Computed values

Compound; Case; Functional; Remark; Result
α-cristobalite SiO2(101) with a single-silanol density of 4.9 × 10^14 cm⁻²; "etch step (*O)2ZrF2 + HF(g) → (*O)ZrF3···*OH (HF adding across the Zr-O back bond; once the site has reacted with 1 HF; Zr in place of the reacting Si atom; the site also has a dative bond to *OH), lateral cell area of 1.63 nm²"; rev-vdW-DF2//r2SCAN+rVV10; not checked against measurements; "adsorption energy E_ads prior to reaction, with negative values for exothermic adsorption -0.60 eV; reaction energy ΔEr from the isolated reactants to the product -0.65 eV; product energy relative to the isolated reactants, at the most favourable site found -0.77 eV"
Si0.5Ge0.5(100)-(2×1), with one H on each dimer atom; etch step (*Ge)(*GeH)(*Si)Si(OH) + H2O(g) → (*Ge)(*GeH)Si(OH)2 + *SiH (H2O breaking the Si-Si back bond), at the Si that starts bonded to O at 1.66, Si at 2.36, Ge at 2.40 and Ge at 2.47 Å, whose 2.36 Å bond breaks, 1.22 nm² cell; rev-vdW-DF2//r2SCAN+rVV10; "not checked against measurements; one random arrangement of the alloy"; "adsorption energy ΔE_ads of the unreacted species (more negative = more strongly bound) -0.49 eV; energy of the product state with respect to the non-interacting reactants -0.42 eV; relative energy of the product at the best site found (separated reactants as zero) -0.48 eV"
fluorinated wz-ZnO(10-10), 11.9 F nm⁻²; "ligand transfer F* + Al(CH3)3 → CH3* + AlF(CH3)2, which hands CH3 to a top Zn atom (originally bonded to 4 F and 1 O; already with 1 CH3 in place of as many F; already 4.5 Å from its original site), lateral cell area of 1.34 nm²"; rev-vdW-DF2//r2SCAN+rVV10; "not checked against measurements; the surface is metastable, as it has a lower form"; "adsorption energy E_ads prior to reaction, with negative values for exothermic adsorption -1.70 eV; reaction energy ΔE = E(separated products) − E(separated reactants) -0.46 eV; E(adsorbed products) − E(separated reactants) -1.02 eV; energy of the desorbed gaseous product relative to its adsorbed state 0.56 eV"
Si(111) surface with each topmost Si atom bonded to one H atom; etch step (*Si)SiBr3 + HCl(g) → *SiH + SiBr3Cl(g) (HCl breaking the last Si-Si back bond), periodic slab with a lateral area of 1.15 nm²; rev-vdW-DF2//r2SCAN+rVV10; not checked against measurements; "adsorption energy ΔE_ads of the unreacted species (more negative = more strongly bound) -0.22 eV; reaction energy ΔEr (free reactants → free products) -0.27 eV; final-state energy relative to the separated reactants (products still adsorbed) -0.52 eV; energy required to desorb the volatile reaction product 0.25 eV"
otherwise H-covered Si(001) with a (2×1) reconstruction; "reaction B2H6(g) → BH3* + BH3(g) (dissociative adsorption; one BH3 stays on the C atom) at the two atoms of one dimer (bare Si and bare C), 2.36 nm² slab cell"; r2SCAN+rVV10; not checked against measurements; E_ads of the unreacted molecule (negative = bound) -0.24 eV
bare Al(111); reaction Hf(NMe2)4 → Hf(NMe2)3* + NMe2* (dissociative adsorption), 1.10 nm² cell; r2SCAN+rVV10; not checked against measurements; "E_ads of the unreacted molecule (negative = bound) -1.82 eV; overall reaction energy, from the separated reactants to the product -1.16 eV; energy change from the separated reactants to the product, at the best site located -1.32 eV"
α-AlF3(01-12) decorated with a single added AlF3 unit; ligand transfer F* + GaCl3 → Cl* + GaFCl2, which hands Cl to the added Al atom (originally bonded to 5 F), lateral cell area of 1.92 nm²; rev-vdW-DF2//r2SCAN+rVV10; not checked against measurements; "adsorption energy E_ads prior to reaction, with negative values for exothermic adsorption -1.56 eV; reaction energy ΔE = E(separated products) − E(separated reactants) 0.66 eV; E(adsorbed products) − E(separated reactants) -0.60 eV; energy of the desorbed gaseous product relative to its adsorbed state 1.26 eV"
otherwise H-covered Ge(110); reaction SiH4(g) → SiH3* + H* (dissociative adsorption) at two bonded surface atoms (bare Ge and bare Ge), 1.36 nm² cell; HSE06-D3(BJ)//r2SCAN+rVV10; not checked against measurements; "E_ads of the unreacted molecule (negative = bound) -0.42 eV; overall reaction energy, from the separated reactants to the product -1.75 eV"
fluorinated (-111) facet of m-HfO2 carrying 18.3 F per square nanometre; ligand transfer F* + Zn(C2H5)2 → C2H5* + ZnF(C2H5), which hands C2H5 to a top Hf atom (originally bonded to 5 F and 3 O), lateral cell area of 1.31 nm²; RPBE//r2SCAN+rVV10; "not checked against measurements; the starting site has a lower form; the surface is metastable, as it has a lower form"; "adsorption energy E_ads prior to reaction, with negative values for exothermic adsorption 0.38 eV; reaction energy ΔE = E(separated products) − E(separated reactants) 1.30 eV; E(adsorbed products) − E(separated reactants) 0.63 eV; energy of the desorbed gaseous product relative to its adsorbed state 0.66 eV"
H-passivated GaN(000-1); "reaction Al(CH3)3(g) + H* → Al(CH3)2* + CH4(g) (exchange with a surface group; the molecule's C atom bonds to the surface group's H atom, and the rest of the molecule stays on the surface) at a surface N atom, H-covered to 0.75 monolayer, 1.05 nm² periodic surface cell"; ωB97M-V//r2SCAN+rVV10; not checked against measurements; "E_ads of the unreacted molecule (negative = bound) -2.38 eV; net reaction energy including product desorption, from separated reactants to separated products -1.68 eV; reaction energy excluding product desorption (separated reactants to adsorbed products) -1.90 eV; energy needed to release the adsorbed product into the gas phase 0.22 eV"
β-Si3N4(0001) with a mixed termination of 6.0 NH2 nm⁻² and 6.0 NH nm⁻²; etch step (*N)2(*NH)Si(SH) + HF(g) → (*N)2(*NH)SiF + H2S(g) (HF replacing SH), periodic slab with a lateral area of 1.50 nm²; HSE06-D3(BJ)//r2SCAN+rVV10; not checked against measurements; "adsorption energy ΔE_ads of the unreacted species (more negative = more strongly bound) -0.45 eV; reaction energy ΔEr (free reactants → free products) -0.71 eV; final-state energy relative to the separated reactants (products still adsorbed) -1.04 eV; energy required to desorb the volatile reaction product 0.32 eV"
AlN(0001), with three F for every four top Al atoms; etch step *AlF + HF(g) → *AlF-F + H (on 1 N) (HF splitting its H-F bond), reactant geometry around one N of the site: r(N-Al) = 1.91, 1.91, 1.91, 1.91 Å, in-plane cell area 1.00 nm²; rev-vdW-DF2//r2SCAN+rVV10; "not checked against measurements; the polar slab has an unscreened field"; "adsorption energy ΔE_ads of the unreacted species (more negative = more strongly bound) -1.30 eV; energy of the product state with respect to the non-interacting reactants -0.82 eV"
amorphous-phase Al2O3, θ(F) = 7.2 nm⁻²; ligand transfer F* + Sn(acac)2 → acac* + SnF(acac), which hands acac to a top Al atom (originally bonded to 2 O and 2 F), lateral cell area of 1.11 nm²; RPBE//r2SCAN+rVV10; "not checked against measurements; one patch of a glass that a learned potential made; the surface is metastable, as it has a lower form"; "adsorption energy E_ads prior to reaction, with negative values for exothermic adsorption -0.28 eV; reaction energy ΔE = E(separated products) − E(separated reactants) -0.51 eV; E(adsorbed products) − E(separated reactants) 0.00 eV; energy of the desorbed gaseous product relative to its adsorbed state -0.51 eV; ΔEr between separated reactants and separated products, surface in its lowest-lying structure found -0.37 eV"
unpassivated Rh(111) surface; reaction WCl5 → WCl4* + Cl* (dissociative adsorption), 0.99 nm² slab cell; r2SCAN+rVV10; "not checked against measurements; r2SCAN+rVV10's magnetism here may be an artefact"; "E_ads of the unreacted molecule (negative = bound) -4.58 eV; overall reaction energy, from the separated reactants to the product -4.78 eV; energy change from the separated reactants to the product, at the best site located -4.99 eV"
pristine GaAs(001) c(4×4)β; reaction HCl(g) → Cl* + H* (dissociative adsorption) at the two atoms of one dimer (bare As and bare As), dimer located midway along its block, lateral cell area 1.28 nm²; rev-vdW-DF2//r2SCAN+rVV10; not checked against measurements; "E_ads of the unreacted molecule (negative = bound) -0.18 eV; overall reaction energy, from the separated reactants to the product 0.46 eV"